First-principles data

r²SCAN predicts that Li3PdH3 (space group P4/mmm) has a density of 3.34 g/cm³, an energy above competing phases of 28 meV/atom, a cohesive energy of 2.70 eV/atom and a states at Fermi level of 0.09 per eV per atom.

r²SCAN predicts that Rb2Sr(TeO3)2 (space group R-3m) has a density of 4.46 g/cm³, an energy above competing phases of 22 meV/atom and a cohesive energy of 4.08 eV/atom.

r²SCAN predicts that ScTaO4 (scandium tantalate) (space group I41md) has a density of 6.76 g/cm³, an energy above competing phases of 28 meV/atom and a cohesive energy of 7.34 eV/atom.

PBEsol gives Li2AlF5 (space group Immm) a density of 2.54 g/cm³.